| compound | theory | result |
|---|---|---|
| P63/mmc Re(10-11) on Pna21 CdP2(100) | r²SCAN+rVV10 | shortest distance across 2.31 Å; interface dipole 1.02 eV |
| P-6m2 WC(10-10) on P3221 SiO2(10-10), fit 4 | r²SCAN+rVV10 | shortest distance across 1.41 Å |
| InSe(0001) (P-6m2) deposited on tetragonal MgGeP2(100) | r²SCAN+rVV10 | shortest distance across 2.98 Å; interface dipole -0.149 eV |
| hexagonal Hf2S(0001) deposited on orthorhombic OsP2(010) | r²SCAN+rVV10 | shortest distance across 2.50 Å; interface dipole -0.543 eV |
| tetragonal TiAl(101) deposited on cubic Ca3PN(100), coincidence cell 3 | r²SCAN+rVV10 | shortest distance across 1.83 Å; interface dipole 2.39 eV |
| I4/mcm Mo5Si3(101) on P63mc AlN(11-20) | r²SCAN+rVV10 | shortest distance across 1.83 Å; interface dipole 0.705 eV |
| cubic Ac(100) deposited on tetragonal Cu2CdGeTe4(001) | r²SCAN+rVV10 | shortest distance across 2.88 Å; interface dipole -1.89 eV |
| cubic FeNi3(111) deposited on hexagonal Ti(0001) | r²SCAN+rVV10 | shortest distance across 2.36 Å |